DFT results

According to r²SCAN+rVV10 on rescaled PBEsol geometries, the (100) surface of Mo (space group Im-3m) (unreconstructed) (remark: not checked against measurements) has a work function of 3.92 eV. Experimentally, it has a work function of 4.53 eV (bcc, single crystal, (100) face).
At the LDA on rescaled PBEsol geometries level, a (112) slab of Al3Sc (L12 structure, unreconstructed, vicinal to (111), second lowest-energy edge termination in PBEsol at midway chemical potentials, whose least coordinated atom is Al with 7 neighbours, with 0.33 fewer Sc atoms per period than the crystal and its terraces would have) (remark: not checked against measurements) shows a work function of 4.27 eV.
At the rev-vdW-DF2 level, the (110) surface of NiSi (space group Pnma) (outer planes as cut: Si/Si/Ni2/Si at depths of 0.0/0.4/0.9/1.4 Å, axes: 5.2 × 3.4 × 5.6 Å) (remark: not checked against measurements) shows a work function of 4.75 eV. Experiment gives NiSi (Pnma) a work function of 4.84 eV (approximate value).
At the RPBE level, W(110) with Bi in a quarter of its top layer (remark: the added element's arrangement is assumed) shows a work function of 4.03 eV.